compound & space group & case & method & substitution energy E$_{sub}$ [eV] \\
\hline
kesterite-type Cu$_{2}$S$_{4}$SnZn & - & substitutional Ge impurity at the Zn site, 1 of 4 replaced & hybrid DFT (HSE06) & 2.60 \\
tetragonal Co$_{4}$Mn$_{3}$Pt & P-4m2, tetragonal & substitutional Pd impurity at the Co site (site 3 of 3), 1 of 16 replaced & PET-OMat-S (machine-learned potential) & 0.07 \\